Crystal	Space group	Case	Theory	Result
InGa4Sb5	Cm	Zn substituting for Ga (site 1 of 4), 25% Zn	GGA-PBEsol	cell length a 7.550 Å; unit-cell parameter b 4.360 Å; c 17.99 Å; average of the 4 shortest interatomic distances from the doping site 2.616 Å; atomic volume change ΔΩ/Ω_0 -1.751 %
TiO2	I41/amd	In substituting for Ti, under +2.4% of biaxial strain in the (001) plane, 1 in 8	GGA-PBEsol	cell length a 6.042 Å; c 8.328 Å; average of the 4 shortest interatomic distances from the doping site 2.020 Å; atomic volume change ΔΩ/Ω_0 3.777 %